Calculated properties

We ran DFT-r2SCAN on La4RuAg (F-43m) and found that its unscreened Drude plasma energy is 1.21 eV, its lowest plasmon energy is 10.13 eV, its Q_LSP (−ε′/ε″) at 633 nm is 0.29, its solar absorptance α_s (opaque) is 36 %, its visible light transmission (VLT) through a 10 nm film is 23 % and its mean imaginary dielectric constant ε₂ due to interband transitions at wavelengths of 800 to 2500 nm is 57.

When monoclinic Sr4Au2Bi5 (P2/m) is calculated with r2SCAN+rVV10, the interband imaginary permittivity ε″ at 3 eV is 6.8 and the interband imaginary permittivity ε″ at 5 eV is 6.8.

We ran r2SCAN+rVV10 on triclinic C12H20Cl2CuN4O12 (P-1) and found that its 2p orbital population per N atom (occupied states) is 3.2, its occupied N 2p band centre relative to the VBM is -5.39 eV, its 1s orbital population per H atom (occupied states) is 0.6, its occupied H 1s band centre relative to the VBM is -5.29 eV, its 3d orbital population per Cu atom (occupied states) is 9.3 and its occupied Cu 3d band centre relative to the VBM is -2.40 eV.

We ran DFT-r2SCAN on Ta4AuC2P (P-6m2) and found that its bulk modulus B_0 is 241 GPa.